Simulation summary

Y2NiPtSi4 [Amm2]
functional: DFT (r2SCAN)
field gradient Vzz (Ni): -1.04 ×10²¹ V/m²
field gradient's asymmetry (Ni): 0.17
quadrupole coupling size (Ni): 4.07 MHz
highest NQR line (Ni): 2.04 MHz

SnGe2Se3 [P2_1/m]
functional: r²SCAN+rVV10
electron mass within layers: 0.21 m_e
electron density of states mass: 0.33 m_e
effective density of conduction states at 300 K: 4.7e+18 per cm³
distance to the next conduction band: 0.12 eV
hole mass: 0.22 m_e
hole mass within layers: 0.26 m_e

Cs2PtI2Cl4 [I4/mmm]
functional: r²SCAN+rVV10 shifted to the HSE06 gap
onset of direct absorption at 10 per μm: 0.82 eV
efficiency of an ideal solar cell 0.5 μm thick by direct absorption: 16.6 %

Ba6PtS5 [C2/m]
functional: r²SCAN+rVV10
electrons per atom (filled shells, Ba 5p): 6.0
band centre from the valence band top (filled shells, Ba 5p): -11.52 eV
electrons per atom (filled shells, Pt 5d): 9.7
band centre from the valence band top (filled shells, Pt 5d): -0.43 eV
electrons per atom (filled shells, S 3p): 5.5
band centre from the valence band top (filled shells, S 3p): -0.75 eV

Mg9In2Bi [P4/mmm]
functional: DFT (r2SCAN)
quadrupole coupling size (Bi): 37.7 MHz
highest NQR line (Bi): 6.29 MHz

Ta5Mn [P4/mmm]
functional: DFT (r2SCAN)
unscreened plasma energy of free electrons: 6.44 eV
least unscreened plasma energy over polarisations: 4.30 eV
lowest plasmon: 21.84 eV
plasmonic quality −ε1/ε2 at 633 nm: 0.07
sunlight absorbed by an opaque piece: 36 %
daylight through a 10 nm film: 21 %

CaNb2Ir2 [I4/mmm]
functional: DFT (r2SCAN)
remark: metallic, and in good metals electrons carry most of the heat
electronic thermal conductivity by Wiedemann Franz at 300 K: 38 W/(m K)
bulk over shear modulus: 2.88
longitudinal sound speed: 4.83 km/s
transverse sound speed: 2.35 km/s
mean sound speed: 2.64 km/s
Debye temperature: 287 K
minimum lattice thermal conductivity: 0.71 W/(m K)

NiIr2Ge4 [C2/m]
functional: DFT (r2SCAN)
mean Bader charge (Ni): -0.20 e
mean Bader charge (Ir): -0.77 e
mean Bader charge (Ge): 0.44 e

SrMg2Ag4 [I4/mmm]
functional: DFT (r2SCAN)
plasma frequency: 5.20 eV
rms Fermi velocity: 7.48 ×10⁵ m/s
resistivity times mean free path: 15.4 ×10⁻¹⁶ Ω m²
lowest plasma frequency: 5.16 eV
highest plasma frequency: 5.26 eV
resistivity times mean free path along best axis: 15.1 ×10⁻¹⁶ Ω m²

PdCu5Ge2 [Pbam]
functional: DFT (r2SCAN)
formation energy: -0.04 eV/atom

YMgAu4Zn2 [R-3m]
functional: DFT (r2SCAN)
elastic constant (C11): 167 GPa
elastic constant (C12): 80.7 GPa
elastic constant (C13): 77.8 GPa
elastic constant (C33): 102 GPa
elastic constant (C44): 29.6 GPa
elastic constant (C14): -19.1 GPa

VRh6Ir2 [C2/m], Mössbauer hyperfine parameters of 193Ir
functional: DFT (r2SCAN)
isomer shift against Ir metal (Ir): 0.84 mm/s

YPdPb [P-62m]
functional: DFT (r2SCAN)
resistivity times mean free path along worst axis: 66.1 ×10⁻¹⁶ Ω m²

U2Ni21B6 [Fm-3m]
functional: DFT (r2SCAN)
field gradient Vzz (U): 0.00 ×10²¹ V/m²
field gradient Vzz (B): 0.29 ×10²¹ V/m²
field gradient's asymmetry (B): 0.00
quadrupole coupling size (B): 0.285 MHz
highest NQR line (B): 0.143 MHz

WMn2Pd9 [P4/mmm]
functional: DFT (r2SCAN)
states at the Fermi level: 0.42 per eV per atom

K4U5O15(TeO3)2 [P-1]
functional: DFT (r2SCAN)
elastic constant (C11): 54.7 GPa
elastic constant (C12): 22.5 GPa
elastic constant (C13): 24.1 GPa
elastic constant (C22): 119 GPa
elastic constant (C23): 27.4 GPa
elastic constant (C33): 69.8 GPa

Mg3Zn4Al2 [C2/m]
functional: DFT (r2SCAN)
elastic constant (C44): 27.6 GPa
elastic constant (C55): 34.8 GPa
elastic constant (C66): 30.0 GPa
elastic constant (C15): -9.7 GPa
elastic constant (C25): -8.4 GPa
elastic constant (C35): -9.8 GPa

Tl2OsCl2F4 [C2/m]
functional: DFT (r2SCAN)
energy above hull: 21 meV/atom
cohesive energy: 3.69 eV/atom
density: 6.12 g/cm³
formation energy with spin-orbit coupling: -1.608 eV/atom

Hf3NbS8 [R-3m]
functional: r²SCAN+rVV10
sizes of spin moments (with spin-orbit coupling, Nb): 0.21 μB

NaCoFeF6 [P-31c]
functional: r²SCAN+U
mean Bader basin volume (Na): 8.3 Å³
mean Bader basin volume (Co): 9.3 Å³
mean Bader basin volume (Fe): 7.3 Å³
mean Bader basin volume (F): 15.0 Å³

In(NH3)2F3 [C2/m]
functional: r²SCAN+rVV10
electrons per atom (filled shells, In 5s): 0.5
band centre from the valence band top (filled shells, In 5s): -4.57 eV
electrons per atom (filled shells, In 5p): 0.6
band centre from the valence band top (filled shells, In 5p): -2.70 eV
electrons per atom (filled shells, N 2p): 4.3
band centre from the valence band top (filled shells, N 2p): -4.09 eV

NaY(CO3)2 [C2/c]
functional: DFT (r2SCAN)
distance to the next valence band: 0.38 eV

Ti4Mn3Ga [Pmmm]
functional: DFT (r2SCAN)
magnetisation: 0.23 T
spin polarisation at Fermi level: -50 %

CaIr4P3 [P4/mmm]
functional: DFT (r2SCAN)
states at the Fermi level: 0.21 per eV per atom